Computed values

DFT-PBEsol predicts that Sn substituting for Nb in SrAlNbO5 (C2/c) (1 in 4) has a total spin moment per cell of 0.999 μB and a maximum local spin moment of 0.098 μB.
DFT-r2SCAN gives a neutral Cl vacancy (site 2 of 2) in KYIn2Cl6 (R3) (30-atom cell) a total spin moment per cell of 1 μB and a maximum local spin moment of 0.159 μB.
DFT-r2SCAN gives a neutral Va$_{\mathrm{P}}$ center (next to 4 Ga) in In$_2$Ga$_3$P$_3$S$_3$ (Pm) (33-atom host supercell) (remark: doubtful) a total spin moment per cell of 0.333 μB and a maximum local spin moment of 0.084 μB.
DFT-r2SCAN predicts that a Sn$_{\mathrm{Nb}}$ center in wolframite-type scandium niobate (P2/c) (1-in-8 replacement) has a total spin moment per cell of 1 μB and a maximum local spin moment of 0.267 μB.
DFT (LDA) predicts that a neutral F$_{\mathrm{i}}$ center in RbClF (I4/mmm) (30-atom host supercell) has a total spin moment per cell of 1 μB and a maximum local spin moment of 0.294 μB.
optB88-vdW predicts that a neutral Va$_{\mathrm{O}}$ center (next to 1 Bi, 1 Ir and 1 Sc) in Sc$_2$IrBiO$_8$ (Cmmm) (24-atom host supercell) (remark: not the ground state; doubtful: the moment doesn't fit the electron count, so bands are partly filled on this k-mesh) has a total spin moment per cell of 3.807 μB and a maximum local spin moment of 0.959 μB.
DFT-r2SCAN predicts that a Mo$_{\mathrm{Nb}}$ center in lithium orthoniobate (Li$_3$NbO$_4$) (I$\bar{4}$3m) (1-in-4 replacement) has a total spin moment per cell of 1 μB.
DFT-PBEsol gives N substituting for O (site 4 of 8) in Mg3Cd2Zn3O8 (Cm) (1 in 16) a total spin moment per cell of 1 μB and a maximum local spin moment of 0.509 μB.
DFT-PBEsol predicts that a Zn$_{\mathrm{Nb}}$ center in scheelite lanthanum niobate (1-in-10 replacement) has a total spin moment per cell of 3 μB and a maximum local spin moment of 0.465 μB.
DFT-PBEsol predicts that a Cd$_{\mathrm{Si}}$ center in zircon (ZrSiO$_4$) (1-in-6 replacement) has a total spin moment per cell of 1.999 μB and a maximum local spin moment of 0.386 μB.
r2SCAN+rVV10 predicts that a Ni$_{\mathrm{V}}$ center in scheelite-type yttrium orthovanadate (25% Ni-doped) (remark: doubtful: the cells may be in different spin or electronic states, so their differences needn't come from the stated change) has a total spin moment per cell of 5 μB and a maximum local spin moment of 2.140 μB.
DFT-r2SCAN gives Se substituting for Br (1-fold site) in Rb2TeBr6 (I4/m) (1 in 24) a total spin moment per cell of 1 μB and a maximum local spin moment of 0.203 μB.
MS0 gives a Gd$_{\mathrm{Sc}}$ center in thortveitite-type scandium disilicate (1-in-8 replacement) a total spin moment per cell of 7 μB and a maximum local spin moment of 6.824 μB.
DFT-PBEsol gives a neutral Fe$_{\mathrm{Al}}$ center (site 2 of 2) in LaFeAl$_2$O$_6$ (R3) (40-atom host supercell) (remark: not the ground state) a total spin moment per cell of 25 μB and a maximum local spin moment of 3.860 μB.
AM05 gives a Sb$_{\mathrm{S}}$ center (site 3 of 3) in CsAgTeS$_3$ (P2$_1$/c) (1-in-12 replacement) (remark: doubtful) a total spin moment per cell of 0.314 μB and a maximum local spin moment of 0.074 μB.
MS-B86bl predicts that Ir substituting for Si in HfSiO4 (I41/amd) (1 in 8) has a total spin moment per cell of 0.999 μB and a maximum local spin moment of 0.646 μB.